Within transition-state theory on rev-vdW-DF2//r²SCAN+rVV10, acetic acid adsorbed on pristine Cu(111) (0.88 nm² supercell) (remark: this method missed its lab check on desorption) is found to have an Arrhenius activation energy of molecular desorption at 250 °C of 0.39 eV, a common logarithm of k_des in s⁻¹ for the molecularly adsorbed species leaving intact at 150 °C of 11.4, a common logarithm of k_des in s⁻¹ for the molecularly adsorbed species leaving intact at 250 °C of 12.3 and a common logarithm of k_des in s⁻¹ for the molecularly adsorbed species leaving intact at 350 °C of 12.9.
an antipolar Pbca ZrO2 (211) slab in vacuum (4 cation layers) (pristine surface, indexed using lattice parameters 10.1, 5.3 and 5.1 Å) was studied in r²SCAN+rVV10 (remark: not checked against measurements), where its surface stress σs parallel to the 7.32 Å side of the cell (+ tensile, − compressive) equals 3.64 N/m, its τ⊥ (surface stress normal to the 7.32 Å cell edge, tension positive) equals 3.67 N/m and its absolute in-plane shear surface stress parallel to the 7.32 Å cell edge equals 0.12 N/m.
The band of the C-C stretch of CH bonded to two C and Ru (the higher in wavenumber of 2 such; 2 modes per cell) at the reacting site after the step O-H* + RuCp2 → O-Ru(C5H5)* + CpH on low-cristobalite SiO2(101) (single-silanol coverage: 4.9 nm⁻²) (cell area 1.6 nm²) was studied in PBEsol (remark: such values missed their lab check in r2SCAN+rVV10; the product may have lower forms), where its ω_harm (intensity-weighted mean) equals 1352 cm^-1.
gaseous As(OMe) (name: methoxoarsenic) was studied in PBE0-D3(BJ)//ωB97X-D3(BJ) (remark: the singlet is spin-contaminated, so the true gap is probably about twice this), where its triplet-to-singlet electronic energy change equals 0.29 eV.
an O-site vacancy at the (100)-plane 180° domain wall in Pca2₁ orthorhombic HfO2 (with the tetragonal pattern reversed and the polar layers in register, charge +2, defect at (0.25, 0.25, 0.25) of the non-polar parent's cell, 4-fold O site, one defect per 51 Å² of wall, wall moving with oxygen crossing the cation plane) was studied in HSE06 on r²SCAN+rVV10 geometries (remark: not checked against measurements; the wall slides freely from some places; uncorrected for its images' field, which can attract the wall), where its highest overall energy barrier for domain-wall motion past the defect in the easier direction equals 0.602 eV and its maximum cumulative energy rise as the domain wall passes the defect, harder direction equals 0.610 eV.
An O atom (neighbours Ga at 1.83 Å (which has 4 O), Zn at 1.91 Å (3 O), Zn at 1.91 Å (4 O); 2.93 Å from the defect) at an O vacancy holding two H (charge +1; as two H on metals; the missing O was bonded to 1 Ga and 2 Zn; nearest metals Zn at 1.8 Å, Ga at 2.2 Å, Zn at 2.5 Å, Zn at 3.3 Å and Ga at 3.7 Å) in amorphous InGaZnO4 of low density (5.53 g/cm³) was studied in HSE06 on r²SCAN geometries (remark: a learned potential made the glass; the structure isn't a minimum in HSE06; this form is never the stable one in HSE06), where its ¹⁷O isotropic hfcc equals -4.8 MHz, its principal ¹⁷O HFCC (smallest in magnitude) equals 6.6 MHz, its ¹⁷O hyperfine coupling Ayy (intermediate-magnitude principal value) equals 6.8 MHz and its principal value of A(¹⁷O) with the largest magnitude equals -27.8 MHz.
the Co(OH) + Cl⁻ channel of DEA to gaseous CoCl(OH) was studied in PBE0-D3(BJ)//ωB97X-D3(BJ) (remark: not checked against measurements), where its 0 K thermochemical limit for the reaction equals 0.96 eV.
C replacing N in Si2N2O (Cmc21, no. 36) (global-minimum configuration found for each charge state) was studied in HSE06 (remark: the supercell may bias an open shell's anisotropy; not checked against measurements), where its defect level E(+1/0) − Ev, hydrostatic strain with ΔV/V₀ = -1.5% equals 0.143 eV, its defect level E(+1/0) − Ev, hydrostatic strain with ΔV/V₀ = +1.5% equals 0.078 eV, its (+1/0) charge transition level above the VBM at -2% biaxial strain in the (001) plane equals 0.256 eV, its (+1/0) charge transition level above the VBM at +2% biaxial strain in the (001) plane equals 0.034 eV, its thermodynamic transition level ε(+1/0) relative to the valence band maximum, uniaxial stress along [100] giving -1% strain equals 0.131 eV and its thermodynamic transition level ε(+1/0) relative to the valence band maximum, uniaxial stress along [100] giving +1% strain equals 0.090 eV.
Within dielectric-dependent range-separated hybrid r²SCAN, Au substitutional at the Se site of freestanding single-layer 2H-WSe2 is found to have a favored charge state with the Fermi energy at the gap centre of 0.00 e, a highest thermodynamically stable charge state of 1 e and a lowest thermodynamically stable charge state of -1 e.
SiClF(a) → SiCl(a) + F(a) on Si-terminated C54-TiSi2(111) with 17.6 atoms/nm² of predeposited Si (surface cell area 1.36 nm²) was studied in optB88-vdW//rev-vdW-DF2 (remark: the same calculation in rev-vdW-DF2 missed its lab check on clean surfaces' barriers; the layer has a lower arrangement that the search missed; the surface itself rearranges; the layer rearranges into a lower form than its reference; the search may have missed a lower arrangement of the layer), where its TS energy shift, covered minus clean surface, gas-referenced equals -0.87 eV.
Within ωB97X-D3(BJ), gaseous Se(SiMe3)F (name: fluoro(trimethylsilyl)selenium) is found to have a Se partial atomic charge (Hirshfeld) of 0.03 e, a Hirshfeld charge on the trimethylsilyl ligand of 0.15 e and a F partial atomic charge (Hirshfeld) of -0.19 e.
gaseous CHCF (10 Pa in 100 Pa N2) was studied in unimolecular rate theory on PBE0-D3(BJ) (remark: the same calculation in ωB97M-V missed its lab check on main-group rates; faster routes may be missing), where its log10 of the upper limit to the total single-step unimolecular decomposition rate in s⁻¹ at 100 °C equals -61.9, its log10 of the upper limit to the total single-step unimolecular decomposition rate in s⁻¹ at 200 °C equals -46.0, its log10 of the upper limit to the total single-step unimolecular decomposition rate in s⁻¹ at 300 °C equals -35.6 and its log10 of the upper limit to the total single-step unimolecular decomposition rate in s⁻¹ at 400 °C equals -28.4.